[HSE06-D3(BJ)] Q³ α-cristobalite SiO₂(101) surface (4.9 SiOH nm⁻²), band of the O-H stretch of weakly hydrogen-bonded OH bonded to Si (3 modes per cell) at the reacting site after the step O-SiMe3* + SiCl4 → O-SiCl3* + SiMe3Cl (earlier: SiMe3(NMe2) binds at O-H and loses NMe2 as HNMe2), simulation cell of 1.6 nm² (remark: such values missed their lab check in r2SCAN+rVV10; the product may have lower forms): harmonic wavenumber (intensity-weighted mean) = 3835 cm-1